Calculated properties

1. In2Te (space group C2/m), -4.5% biaxial strain in the (001) plane: HSE cell volume per atom 31.2 Å³/atom
2. Ga4AsPSb2 (space group I-4, tetragonal): PET-OMat-S (machine-learned potential) K0 54 GPa
3. Ca2PdAu (space group Amm2, orthorhombic): rev-vdW-DF2 heat of formation -0.76 eV/atom
4. ordered Al0.5In0.5N (space group P-4m2, tetragonal): r²SCAN static relative permittivity 10.1
5. Ga4NP2As (space group R3m, rhombohedral): SevenNet-l3i5 (machine-learned potential) heat of formation -0.23 eV/atom
6. Ti6InSn (space group P-6m2, hexagonal): MACE-MPA-0 (machine-learned potential) K0 116 GPa
7. Mg3Zn4Te7 (space group R3m, rhombohedral): DFT-LDA (remark: doubtful: it includes the strain energy of another functional's geometry) heat of formation -0.57 eV/atom
8. PdAlO2 (space group R-3m, rhombohedral): rVV10 cell volume per atom 10.8 Å³/atom
9. Zr3VC2N2 (space group P-6m2, hexagonal): HSE calculated energy band gap 0.00 eV
10. Na2PbZnF6 (space group Fm-3m, cubic): DD-r²SCANH calculated energy band gap 7.04 eV
11. rhombohedral KNbO3 (space group R3m, rhombohedral): GW (G₀W₀@HSE06) calculated minimum direct band gap 5.136 eV
12. SrCd3Ga (space group I4mm): r²SCAN lowest zone-center optical phonon frequency (negative if imaginary) 52.72 cm^-1